formula; space group; theory; splitting of the top two valence bands [eV]
C8H9NO9Zn; P-1; r2SCAN+rVV10; 0.00
C10H18N8NiO2; P-1, triclinic; r2SCAN+rVV10; 0.49
TaCuBaSe4; P21/m, monoclinic; r2SCAN+rVV10; 0.35
BiKPo2; R-3m, rhombohedral; r2SCAN+rVV10; 0.00
LaTlSeS; R3m, rhombohedral; r2SCAN+rVV10; 0.93
Pb2BaIF5; P4/nmm, tetragonal; r²SCAN; 0.00
FrRbO2; C2/c; r2SCAN+rVV10; 0.09
AlHg2KS4; I222, orthorhombic; r2SCAN+rVV10; 0.16
RbLi6B2O6F; Pnma, orthorhombic; r²SCAN; 0.00
C10H10N4OS; P-1, triclinic; r2SCAN+rVV10; 0.16
RbAl3P6O20; C2221; r²SCAN; 0.00
Cs2GeF4; P21/m; r²SCAN; 0.00
Au2Na2SeS; Amm2, orthorhombic; r²SCAN; 1.51
C12H19BiN2O4S; Pc, monoclinic; r2SCAN+rVV10; 0.00
NaTeO2Br; P21/m, monoclinic; r²SCAN; 0.18
SnTl2K2Cl6; C2/m, monoclinic; r2SCAN+rVV10; 1.05
C18H18ClN3O4; P1, triclinic; r2SCAN+rVV10; 0.08
Rb6Cl5F; C2/m, monoclinic; r2SCAN+rVV10; 0.00
TiAgTlF6; P3, trigonal; r²SCAN; 0.00
Cs4KCuO2S; P4/mmm; r2SCAN+rVV10; 0.00
GeO; I4/m, tetragonal; r2SCAN+rVV10; 1.05
Al3H7S; P3m1, trigonal; r2SCAN+rVV10; 0.26
MgSe2O5; Pbcn, orthorhombic; r²SCAN; 0.07
C10H6N2S3; P21, monoclinic; r2SCAN+rVV10; 0.00